DFT results

formula & symmetry & system & method & δ(Eu) relative to EuF$_3$ [mm/s] & Eu quadrupole coupling constant [mm/s] \\
\hline
SrEuAuSb & F$\bar{4}$3m, #216 & 151Eu Mössbauer spectrum & r2SCAN+rVV10 & -10.1 & 0.00 \\